K2SrF4 (Pbam)
functional: r2SCAN
EFG tensor eigenvalue Vzz for K: 1.58 ×10²¹ V/m²
EFG asymmetry (K): 0.59
magnitude of the K quadrupole coupling constant: 2.30 MHz
highest K NQR frequency: 1.21 MHz
EFG tensor eigenvalue Vzz for Sr: 7.15 ×10²¹ V/m²
EFG asymmetry (Sr): 0.03

CaY2SnO6 (R-3)
functional: r2SCAN
EFG tensor eigenvalue Vzz for Sn: -4.95 ×10²¹ V/m²
EFG asymmetry (Sn): 0.00
EFG tensor eigenvalue Vzz for O: 4.67 ×10²¹ V/m²
EFG asymmetry (O): 0.53
magnitude of the O quadrupole coupling constant: 2.89 MHz
highest O NQR frequency: 0.825 MHz